Computed values

formula & symmetry & system & functional & remark & result \\
\hline
ZrMoN2 & No. 166 & - & TPSS & doubtful: it includes the strain energy of another functional's geometry & ΔH_f -1.00 eV/atom \\
MgAl3 & No. 65 & -1.5% (001) biaxial strain & DFT-PBEsol & - & a 5.728 Å; lattice parameter b 8.041 Å; cell length c 2.993 Å; mass density 2.536 g cm⁻³; average distance from each atom to its closest neighbor 2.864 Å; shortest Mg–neighbor distance in the first coordination shell 2.864 Å \\